Simulation summary

Within r2SCAN, Ga₄La₃Ge₄ [P2/m] is found to have a reflectance (λ = 450 nm) of 51 %, a reflectance (λ = 550 nm) of 50 %, a reflectance (λ = 633 nm) of 49 % and a reflectance (λ = 650 nm) of 49 %.

Rh₃V₂Mg [P4/mmm] was studied in r2SCAN, where its reflectance (λ = 450 nm) equals 59 %, its reflectance (λ = 550 nm) equals 58 %, its reflectance (λ = 633 nm) equals 61 % and its reflectance (λ = 650 nm) equals 61 %.

AgPtLaCa [Amm2] was studied in r2SCAN, where its reflectance (λ = 450 nm) equals 43 %, its reflectance (λ = 550 nm) equals 43 %, its reflectance (λ = 633 nm) equals 47 % and its reflectance (λ = 650 nm) equals 48 %.

Within r2SCAN, Mg6In5Sb [P2/m] is found to have a reflectance (λ = 450 nm) of 79 %, a reflectance (λ = 550 nm) of 78 %, a reflectance (λ = 633 nm) of 75 % and a reflectance (λ = 650 nm) of 74 %.

Mg₁₃Li₃ [Amm2] was studied in r2SCAN, where its reflectance (λ = 450 nm) equals 89 %, its reflectance (λ = 550 nm) equals 88 %, its reflectance (λ = 633 nm) equals 87 % and its reflectance (λ = 650 nm) equals 87 %.

Tc₃MoTi₂ [P4/mmm] was studied in r2SCAN, where its reflectance (λ = 450 nm) equals 57 %, its reflectance (λ = 550 nm) equals 57 %, its reflectance (λ = 633 nm) equals 63 % and its reflectance (λ = 650 nm) equals 64 %.

Within r2SCAN+rVV10, Sr2Ni2Cu [R-3m] is found to have a reflectance (λ = 450 nm) of 42 %, a reflectance (λ = 550 nm) of 47 %, a reflectance (λ = 633 nm) of 49 % and a reflectance (λ = 650 nm) of 50 %.

Within r2SCAN, TiVSb [I4/mmm] is found to have a reflectance (λ = 450 nm) of 40 %, a reflectance (λ = 550 nm) of 48 %, a reflectance (λ = 633 nm) of 51 % and a reflectance (λ = 650 nm) of 52 %.

Within r2SCAN, SnPbSr₂Li₄ [Pmm2] is found to have a reflectance (λ = 450 nm) of 54 %, a reflectance (λ = 550 nm) of 54 %, a reflectance (λ = 633 nm) of 56 % and a reflectance (λ = 650 nm) of 55 %.

Within r2SCAN, Cu₄ZrHf₂Ge₄ [Immm] is found to have a reflectance (λ = 450 nm) of 51 %, a reflectance (λ = 550 nm) of 50 %, a reflectance (λ = 633 nm) of 47 % and a reflectance (λ = 650 nm) of 47 %.

Cu₃PdY₂ [Fmmm] was studied in r2SCAN, where its reflectance (λ = 450 nm) equals 47 %, its reflectance (λ = 550 nm) equals 48 %, its reflectance (λ = 633 nm) equals 68 % and its reflectance (λ = 650 nm) equals 70 %.

Within r2SCAN, Ca₅Ge₅Si₂ [C2/m] is found to have a reflectance (λ = 450 nm) of 47 %, a reflectance (λ = 550 nm) of 47 %, a reflectance (λ = 633 nm) of 48 % and a reflectance (λ = 650 nm) of 48 %.

Within r2SCAN, Al₄Ga₂NiY [P4/mmm] is found to have a reflectance (λ = 450 nm) of 53 %, a reflectance (λ = 550 nm) of 54 %, a reflectance (λ = 633 nm) of 52 % and a reflectance (λ = 650 nm) of 52 %.

Within r2SCAN, C40 Al₂W is found to have a reflectance (λ = 450 nm) of 32 %, a reflectance (λ = 550 nm) of 44 %, a reflectance (λ = 633 nm) of 49 % and a reflectance (λ = 650 nm) of 50 %.

Within r2SCAN, Zn₂Au₂Cu₂Pd [C2/m] is found to have a reflectance (λ = 450 nm) of 51 %, a reflectance (λ = 550 nm) of 64 %, a reflectance (λ = 633 nm) of 75 % and a reflectance (λ = 650 nm) of 77 %.

Within r2SCAN, InCuHf [P6₃mc] is found to have a reflectance (λ = 450 nm) of 46 %, a reflectance (λ = 550 nm) of 45 %, a reflectance (λ = 633 nm) of 49 % and a reflectance (λ = 650 nm) of 51 %.

CdBi2 [I4/mmm] was studied in r2SCAN+rVV10, where its reflectance (λ = 450 nm) equals 55 %, its reflectance (λ = 550 nm) equals 74 %, its reflectance (λ = 633 nm) equals 76 % and its reflectance (λ = 650 nm) equals 76 %.

Within r2SCAN, NiLa₂Sr [R3m] is found to have a reflectance (λ = 450 nm) of 46 %, a reflectance (λ = 550 nm) of 47 %, a reflectance (λ = 633 nm) of 57 % and a reflectance (λ = 650 nm) of 58 %.

NiNdSb₂ [P4/nmm] was studied in r2SCAN, where its reflectance (λ = 450 nm) equals 50 %, its reflectance (λ = 550 nm) equals 42 %, its reflectance (λ = 633 nm) equals 48 % and its reflectance (λ = 650 nm) equals 49 %.

La2IrSn [Cmcm] was studied in r2SCAN, where its reflectance (λ = 450 nm) equals 43 %, its reflectance (λ = 550 nm) equals 41 %, its reflectance (λ = 633 nm) equals 45 % and its reflectance (λ = 650 nm) equals 45 %.

AlAuPt₂ [P4/mmm] was studied in r2SCAN, where its reflectance (λ = 450 nm) equals 57 %, its reflectance (λ = 550 nm) equals 64 %, its reflectance (λ = 633 nm) equals 67 % and its reflectance (λ = 650 nm) equals 67 %.

Within r2SCAN, RhSc₂Si₂ [C2/m] is found to have a reflectance (λ = 450 nm) of 45 %, a reflectance (λ = 550 nm) of 47 %, a reflectance (λ = 633 nm) of 48 % and a reflectance (λ = 650 nm) of 48 %.

Within r2SCAN, Sc₆NS₅ [C2/m] is found to have a reflectance (λ = 450 nm) of 13 %, a reflectance (λ = 550 nm) of 39 %, a reflectance (λ = 633 nm) of 54 % and a reflectance (λ = 650 nm) of 56 %.

Within r2SCAN, MgTiPd14 [P4/mmm] is found to have a reflectance (λ = 450 nm) of 65 %, a reflectance (λ = 550 nm) of 68 %, a reflectance (λ = 633 nm) of 69 % and a reflectance (λ = 650 nm) of 70 %.

Within r2SCAN, Sc2HfC2 [R-3m] is found to have a reflectance (λ = 450 nm) of 41 %, a reflectance (λ = 550 nm) of 35 %, a reflectance (λ = 633 nm) of 36 % and a reflectance (λ = 650 nm) of 36 %.

Sr2Au4Sn3Sb [P-4m2] was studied in r2SCAN, where its reflectance (λ = 450 nm) equals 47 %, its reflectance (λ = 550 nm) equals 52 %, its reflectance (λ = 633 nm) equals 55 % and its reflectance (λ = 650 nm) equals 55 %.

Ta₂Eu₂O₇ [Cmcm] was studied in r2SCAN, where its reflectance (λ = 450 nm) equals 12 %, its reflectance (λ = 550 nm) equals 12 %, its reflectance (λ = 633 nm) equals 12 % and its reflectance (λ = 650 nm) equals 12 %.

Within r2SCAN, Pt₄RhSc₅ [P4/mmm] is found to have a reflectance (λ = 450 nm) of 18 %, a reflectance (λ = 550 nm) of 56 %, a reflectance (λ = 633 nm) of 65 % and a reflectance (λ = 650 nm) of 66 %.

La₆AsP₂Se₃ [C2/m] was studied in r2SCAN+rVV10, where its reflectance (λ = 450 nm) equals 28 %, its reflectance (λ = 550 nm) equals 23 %, its reflectance (λ = 633 nm) equals 15 % and its reflectance (λ = 650 nm) equals 13 %.

Within r2SCAN+rVV10, GaSr₂Br [P2₁/m] is found to have a reflectance (λ = 450 nm) of 39 %, a reflectance (λ = 550 nm) of 41 %, a reflectance (λ = 633 nm) of 43 % and a reflectance (λ = 650 nm) of 43 %.

Within r2SCAN, BaPd2Al [P63/mmc] is found to have a reflectance (λ = 450 nm) of 44 %, a reflectance (λ = 550 nm) of 45 %, a reflectance (λ = 633 nm) of 54 % and a reflectance (λ = 650 nm) of 58 %.

AlZn₂Mg₂ [P4/mbm] was studied in r2SCAN, where its reflectance (λ = 450 nm) equals 77 %, its reflectance (λ = 550 nm) equals 73 %, its reflectance (λ = 633 nm) equals 79 % and its reflectance (λ = 650 nm) equals 83 %.